HSE06 run on GeO2-covered Ge(001), Ge atom (bonded to 3 O at 1.75 to 1.76 Å and 1 Ge at 2.47 Å; 1.4 Å from the defect's centre; 1.0 Å into the amorphous GeO2 from the interface) at an O vacancy (charge 0; 0.1 Å into the amorphous GeO2 from the interface) in a stack (remark: one small model of the interface) finished: intrinsic-atomic-orbital (IAO) charge of Ge (ground state) = 1.32 e